First-principles data

r²SCAN ΔSCF on r²SCAN+rVV10 geometries run on hydrogen-passivated Si(100)-2×1 surface with a single H on every dimer atom, surface Si atom (bonded to 3 Si, and to Mo of the adsorbate; 0.1 Å above the adsorbate-free surface's top heavy atom) beside the adsorbed product of the step Si-H* + Mo(NtBu)2(NMe2)2 → Si-Mo(NtBu)2(NMe2)* + HNMe2, adsorbed at a surface density of 0.85 × 10¹⁴ per cm² (remark: its lab check passed, but had no case like this; the product may have lower forms) finished: Si 2p3/2 binding energy (referenced to the vacuum level of the adsorbate-free surface, calibrated to one measured line) = 103.69 eV, Si 2p3/2 CLS relative to the substrate component = -0.15 eV, initial-state contribution to the substrate-referenced silicon 2p3/2 binding-energy shift = -0.15 eV, Si 2p3/2 final-state shift vs. the substrate line = 0.00 eV